Q: What does PBE give for HfZrW<sub>3</sub>Ti<sub>3</sub>Si<sub>8</sub> (Pmm2) (remark: doubtful: the cell and its end members may not have kept one structure)?
A: The Zr<sub>2</sub>W<sub>3</sub>Ti<sub>3</sub>Si<sub>8</sub>–Hf<sub>2</sub>W<sub>3</sub>Ti<sub>3</sub>Si<sub>8</sub> mixing energy (Pmm2 endmembers as reference) is -0.852 meV atom⁻¹.